Simulation summary

At the HSE06 ΔSCF level, an O atom (bonded to 2 Si at 1.64 Å with an angle of 142°; 4.1 Å from the defect's centre; 0.1 Å into the Si from the interface) at a Si dangling bond (backed by three Si) (charge +1; 1.0 Å into the Si from the interface) in a stack of HfSiO4/Si(001) stack (remark: atoms' shifts narrowly missed their lab check; one small model of the interface) shows an O 1s core-level shift relative to the same atom in the defect-free structure of 0.35 eV.
At the r2SCAN ΔSCF level, an O atom (neighbours Ga at 1.85 Å (which has 4 O), Zn at 2.05 Å (5 O), Zn at 2.12 Å (5 O), In at 2.19 Å (5 O); 3.77 Å from the defect) at interstitial H (charge -1; as H on metal; nearest metals Zn at 1.6 Å, In at 1.9 Å, Zn at 2.6 Å, Ga at 3.0 Å and In at 3.3 Å) in a-InGaZnO4 (remark: not checked against measurements; a learned potential made the glass; usually not the lowest form at this charge; without the cell's charged background, about 0.2 eV higher per unit of positive charge) shows an O 1s core-level shift (CLS) from the mean O binding energy in the pristine film of -0.04 eV.
According to PBEsol ΔSCF on r2SCAN+rVV10 geometries, an O atom (in C6H17HfN2O2; bonded to H, O and Hf; donating an H bond to O) of the adsorbed product of the step O-Hf(NEtMe)3* + H2O2 → O-Hf(NEtMe)2(OOH)* + HNEtMe (earlier: Hf(NEtMe)4 binds at O-H and loses NEtMe as HNEtMe) on SiO2(101) (α-cristobalite, single SiOH: 4.9 nm⁻²) (coverage 0.61 per nm²) (remark: not checked against measurements; the product may have lower forms; less sure, as electrons probably drifted into a level that the hole pulls down) has an O 1s BE shift (ref. O bound to H and O in H2O2 gas) of -2.06 eV.
According to r2SCAN ΔSCF, an O atom (neighbours Ga at 1.92 Å (which has 4 O), Zn at 1.94 Å (4 O), Ga at 1.98 Å (5 O), In at 2.63 Å (5 O); 3.35 Å from the defect) at an O vacancy (charge 0; the missing O was bonded to 2 In and 1 Ga; nearest metals Ga at 1.4 Å, In at 1.8 Å, In at 2.3 Å, Zn at 2.7 Å and Zn at 3.4 Å) in amorphous mixed oxide of indium, gallium and zinc in the atomic proportions 4:2:3 (remark: not checked against measurements; a learned potential made the glass) has an O 1s core-level shift (CLS) from the mean O binding energy in the pristine film of -0.12 eV.
According to LAK ΔSCF on r2SCAN geometries, an O atom (bonded to 1 Al at 1.72 Å and 1 Ru at 1.95 Å with an angle of 116°; 1.9 Å into the amorphous Al2O3 from the electrode's outer plane) in a stack of metal-insulator-metal structure with Ru(0001) electrodes and an amorphous Al2O3 dielectric (remark: atoms' shifts narrowly missed their lab check; one small model of the interface; the stack has a lower, rebuilt form; the shift's zero is unsure by a few tenths of an eV) has a core-level shift (CLS) of O 1s from its mean binding energy in amorphous Al2O3 between 3 and 5.5 Å from the metal of -2.30 eV.
According to LAK ΔSCF on r2SCAN geometries, an O atom (neighbours In at 2.17 Å (which has 6 O), In at 2.18 Å (5 O), In at 2.19 Å (5 O), In at 2.24 Å (6 O)) in amorphous In-Ga-Zn oxide (In:Ga:Zn = 2:1:1) (defect-free, quenched sample 3) (remark: not checked against measurements; a learned potential made the glass) has an O 1s core-level shift (CLS) from the mean O binding energy in the pristine film of -0.40 eV.
According to RPBE ΔSCF on r2SCAN+rVV10 geometries, an O atom (in O2; bonded to O, and to 2 Ru of the surface) of reacted O3 (split into O (on Ru) and O2 (on Ru)) on 0.25 ML O(hcp)/Ru(0001)-(2×2) (coverage 0.99 per nm²) (remark: not checked against measurements; other products may be lower) has a core-level O 1s binding-energy shift (relative to O bonded to 2 O in gaseous O3, after adding the adsorbate-free surface's work function) of -10.72 eV.
At the r2SCAN ΔSCF on HSE06 geometries level, an O atom (bonded to 3 Al at 1.76 to 1.95 Å; 2.6 Å from the defect's centre; 5.6 Å into the amorphous Al2O3 from the interface) at an O vacancy (charge 0; 4.5 Å into the amorphous Al2O3 from the interface) in a stack of Al2O3-covered, cation-terminated In0.5Ga0.5As(001) (remark: atoms' shifts narrowly missed their lab check; one small model of the interface; the alloy is an ordered stand-in) shows an O 1s CLS vs. mean BE inside defect-free a-Al2O3 of -0.93 eV.
At the PBEsol ΔSCF on HSE06 geometries level, an O atom (bonded to 3 Al at 1.77 to 1.78 Å; 3.8 Å into the amorphous Al2O3 from the interface) in a stack of orthorhombic HfO2(100) on amorphous Al2O3 (remark: atoms' shifts narrowly missed their lab check; one small model of the interface; the band offset between the layers probably has the wrong sign) shows an O 1s XPS chemical shift referenced to the mean line in the interior of the orthorhombic HfO2 of 1.27 eV, an initial-state part of the O 1s shift (relative to the mean line inside the orthorhombic HfO2) of 0.07 eV and a final-state (screening) part of the O 1s shift (relative to the mean line inside the orthorhombic HfO2) of 1.20 eV.
At the PBEsol ΔSCF on HSE06 geometries level, an O atom (bonded to 2 Ga at 1.93 to 1.99 Å and 2 Zn at 2.11 Å; 3.9 Å from the defect's centre; 3.9 Å into the amorphous InGaZnO4 from the interface) at N on O's site with added H (charge 0; 0.6 Å into the amorphous InGaZnO4 from the interface) in a stack of a-SiO2/a-InGaZnO4 stack (model 2) (remark: atoms' shifts narrowly missed their lab check; one small model of the interface) shows an O 1s core-level shift relative to the same atom in the defect-free structure of -0.02 eV, an initial-state O 1s binding energy shift relative to the same atom in the defect-free structure of -0.02 eV and a final-state (screening) contribution to the O 1s binding energy shift relative to the same atom in the defect-free structure of 0.00 eV.
According to HSE06 ΔSCF on r2SCAN geometries, an O-site vacancy adjacent to a F-on-O substitution in rutile tin(IV) oxide (charge +1, atom: O with 3 Sn at 2.04 to 2.09 Å, 2.8 Å from the defect) (remark: such values missed their lab check) has an O 1s BE shift vs. pristine crystal of 0.46 eV.
According to HSE06 ΔSCF on r2SCAN geometries, a F-on-O substitution in tetragonal germanium(IV) oxide (charge +1, atom: O with 3 Ge at 1.86 to 1.95 Å and 1 F at 2.40 Å, 2.4 Å from the defect) (remark: such values missed their lab check) has an O 1s BE shift vs. pristine crystal of 0.72 eV.
According to r2SCAN ΔSCF, an O atom (neighbours Ga at 1.85 Å (which has 4 O), Ga at 1.87 Å (4 O), Ga at 2.03 Å (4 O); 2.97 Å from the defect) at an O vacancy (charge +2; the missing O was bonded to 3 Ga and 1 Zn; nearest metals Ga at 1.9 Å, Zn at 2.4 Å, Ga at 2.4 Å, Ga at 2.5 Å and Ga at 3.2 Å) in amorphous gallium zinc oxide with an atomic Ga:Zn ratio of 5:1 (remark: not checked against measurements; a learned potential made the glass; without the cell's charged background, about 0.2 eV higher per unit of positive charge) has an O 1s core-level shift (CLS) from the mean O binding energy in the pristine film of 0.59 eV.
According to HSE06 ΔSCF, an O atom (bonded to 1 Si at 1.66 Å and 2 Hf at 2.16 to 2.35 Å; 3.1 Å from the defect's centre; 0.4 Å into the monoclinic HfO2 from the interface) at an O vacancy (charge +2; 1.8 Å into the monoclinic HfO2 from the interface) in a stack of monoclinic HfO2(001) film on an amorphous SiO2 substrate (remark: atoms' shifts narrowly missed their lab check; one small model of the interface; atoms move off their sites) has an O 1s core-level shift relative to the same atom in the defect-free structure of 0.52 eV.
According to HSE06 ΔSCF on r2SCAN+rVV10 geometries, an O atom (in a molecule with no bond to the surface; bonded to H and C; accepting 2 H bonds from O, donating an H bond to O) of intact adsorbed MeOH on hydroxyl-terminated α-Al2O3(0001) at a bridging OH coverage of 15.3 nm⁻² (coverage 0.73 per nm²) (remark: not checked against measurements) has a ΔBE(O 1s) vs. O bonded to H and C in MeOH(g) of -2.26 eV.
According to HSE06 ΔSCF on r2SCAN geometries, a native Ga interstitial in β-gallium sesquioxide (charge +1, atom: O with 4 Ga at 1.93 to 2.12 Å, 2.0 Å from the defect) (remark: such values missed their lab check) has a ΔEB(O 1s) relative to the same site in the perfect lattice of 0.88 eV and an O 1s core-level binding energy shift relative to the average over O sites in the perfect crystal of 0.65 eV.